Simulation summary

| formula | case | theory | remark | ΔE(9→top), negative when favorable [eV] | E(layer 2) − E(layer 9) [eV] | segregation energy from the ninth to the third atomic layer (between the dimer rows), negative if favourable [eV] | energy change on moving the atom from the ninth to the third layer, beneath a dimer row [eV] | E(layer 4, between dimer rows) − E(layer 9) [eV] | E(layer 4, under a dimer row) − E(layer 9) [eV] |
|---|---|---|---|---|---|---|---|---|---|
| Si(001)-(2×1)-H surface with the in-plane lattice strained +3.0% from its unstrained value | neutral Te atom on Si's site, 2.51 nm² cell | rev-vdW-DF2//r2SCAN+rVV10 | r2SCAN+rVV10 missed its lab check | 0.66 | -0.35 | -0.10 | 0.02 | -0.05 | 0.14 |